Computed values

Compound & Case & Theory & Remark & Result \\
\hline
amorphous InGaZnO_x (In/Ga/Zn molar ratio 4/2/3) & O atom (bonded to 2 In and 2 Zn; 3.17 Å from the defect) at an O vacancy (charge +2; the missing O was bonded to 1 In, 1 Ga and 2 Zn; nearest metals Zn at 2.3 Å, Zn at 2.3 Å, Ga at 2.9 Å, Ga at 3.2 Å and In at 3.7 Å) & LAK on r2SCAN geometries & such values missed their lab check; a learned potential made the glass; includes a lasting rearrangement of the glass & C_Q(¹⁷O) 2.62 MHz \\
pristine W(110) & reacted WCl5 (split into Cl3W (on W) and 2 × Cl (on W)), coverage = 0.88/nm2 & r2SCAN on r2SCAN+rVV10 geometries & other products may be lower & work function with the adsorbate present 5.10 eV \\
Ca/Ti co-substituted wurtzite GaN with cation-site fractions of 12.5% Ca and 12.5% Ti & no applied stress, one SQS realization with cell contents Ga36Ca6Ti6N48 & LDA & not checked against measurements & longitudinal sound velocity v_33^D 7.26 km/s \\
dysprosium-doped wurtzite AlN (4.17% of cation sites) & zero stress, one Al46Dy2N48 SQS supercell, coherent switching path through the planar layered-hexagonal structure & HSE06 on r2SCAN+rVV10 geometries & not checked against measurements & barrier height for polarization switching 225.9 meV per formula unit \\